Calculated properties

According to r2SCAN, NiCa₂Si₃ (Pmmn) has a mean E_vac for a set of vacancies of 1.25 eV. According to r2SCAN+rVV10, ZrSc₂PbS₆ (C2/m) has a magnetic moment of 0.0 Bohr magnetons per atom.